Computed values

CF2 on clean Ru(0001), coverage 0.99 × 10¹⁴ cm⁻², molecular state; rev-vdW-DF2; d_min(C_ads-Ru_surf) 2.07 Å